Calculated properties

formula; space group; case; method; ΔH_f [eV/atom]; experiment
MnFeO(PO4); C2/c; -; r2SCAN+U+rVV10; -2.17; -
CoWSi; P4_122, no. 91; spin polarisation off; r2SCAN meta-GGA; -0.32; -
Sn2O3 (tin sesquioxide); C2/m, no. 12; -; DFT (PBE); -1.46; -
MnNiAc2O6; Fm-3m, no. 225; -; PBE+U; -2.69; -
Pt2Ni3Co3Mn8; Pm-3m, no. 221; -; r2SCAN meta-GGA; -0.35; -
V2OCl2; P-3m1, no. 164; -; r2SCAN+rVV10; -1.88; -
NiLu3C4; Immm, no. 71; -; r2SCAN meta-GGA; -0.41; -
ZnCo; Pm-3m, no. 221; -; DFT (PBE); 0.05; -
NiMnO6H6; P1, no. 1; -; r2SCAN+U+rVV10; -1.28; -
NaFeSe2; C2/c; -; r2SCAN+rVV10; -0.76; -
MnWO4; P2/c; -; DFT (PBE); -1.96; formation enthalpy -1305 kJ/mol (monoclinic, 298 K)
LaCu3Fe4O12; C2/m; -; HSE06 hybrid DFT; -1.44; -
HgPbCl4; I4_1/a, no. 88; -; HSE06+D3; -1.04; -
CsAuS; Cmcm; -; r2SCAN+rVV10; -0.89; -
OsN2Br2; Fmm2; -; rev-vdW-DF2; 0.40; -
ScY7O12; Pa-3, no. 205; -; r2SCAN meta-GGA; -3.85; -
InCuRb2Br6; I4/m, no. 87; -; HSEsol; -1.24; -
Sc3Te4; R3m, no. 160; -; r2SCAN+rVV10; -1.37; -
akaganeite (iron oxyhydroxide); I4/m, no. 87; -; r2SCAN+U; -1.43; FeO(OH) (phase not stated): formation enthalpy -1.448 eV/atom (298 K)
AlPS4 (aluminum thiophosphate); P-42c, no. 112; -; r2SCAN+rVV10; -0.69; -
PbAg3Ca2; P6/mmm, no. 191; -; r2SCAN meta-GGA; -0.32; -
LaBS3; Pna21; -; DFT (PBE); -1.25; -
Be8Ni9Y2; R-3m, no. 166; -; r2SCAN meta-GGA; -0.31; -
CdRbAs; P4/nmm, no. 129; -; r2SCAN meta-GGA; -0.54; -